Simulation summary

tetragonal Ta₂Zr₂Ru (I4/mmm) by MACE-MPA-0 (machine-learned potential) => lowest q = 0 optical phonon frequency ν_opt (minus sign if imaginary) 70.22 cm^-1
trigonal Sn₄Ge₇Si (P3m1), (0001) in-plane biaxial strain of -1% by PBEsol => density of electronic states g(E) within roughly 0.4 eV on either side of the Fermi level 0.184 states/eV per atom, E(ε) − E(0) 2.158 meV per atom, mean biaxial stress (tension positive) -1.313 GPa
tetragonal RhGa₂In (I4̄m2) by vdW-DF2 => density of electronic states g(E) within roughly 0.2 eV on either side of the Fermi level 0.571 states/eV per atom, avg. Fermi velocity vF 5.082 10⁵ m/s
cubic cadmium peroxide (Pa3̄), (110) in-plane biaxial strain of -3.6% by HSE06 => theoretical electronic band gap 3.06 eV
Sr2Zn2GeSn (P-6m2) by r2SCAN => B0 47 GPa
trigonal LaMnSbO₆ (P312), (101̄0) in-plane biaxial strain of -2% by LDA => largest local magnetic moment (spin contribution) 2.852 μB
GeAs2Te4 (R-3m) by r2SCAN+rVV10 => a 4.083 Å, lattice constant c 40.42 Å, theoretical density 6.258 g cm⁻³, average nearest-neighbour interatomic distance 2.869 Å [lab value: a = 4.083, c = 40.38 Å (trigonal), density 6.26 g/cm³ (trigonal, X-ray density)]
monoclinic CoPtCu₁₀ (C2/m) by EAM (force field) (remark: without LO-TO splitting) => ω_max(Γ) 290 cm^-1
MoRh3Zn2 (P4/mmm) by LDA (VWN) => density of electronic states g(E) within roughly 0.2 eV on either side of the Fermi level 0.628 states/eV per atom
trigonal NbTi₂C₂N (P3m1) by SCAN => atomic volume 10.3 Å3/atom
tetragonal Rh₄NiAu (P4/mmm) by MACE-MPA-0 (machine-learned potential) => G_Hill 84.82 GPa, Hill-averaged Young's modulus 223.1 GPa, elastic constant C11 358.4 GPa, elastic constant C12 103.3 GPa, elastic constant C13 157.7 GPa, elastic constant C33 261.8 GPa
rhombohedral LiSbTe₂ (R3̄m) by M06-SX => theoretical electronic band gap 1.34 eV